anatase hafnium oxide (I41/amd) was studied in PBEsol (remark: doubtful: it includes the strain energy of another functional's geometry), where its energy difference ΔE with respect to the fluorite structure equals -31.53 meV/atom. A two-dimensional crystal of bismuth vanadium bromide BiVBr6 (uniaxial strain εxx = +3%, x ∥ shortest lattice vector) was studied in PBEsol, where its magnetic moment per atom equals 0.25 μ_B/atom.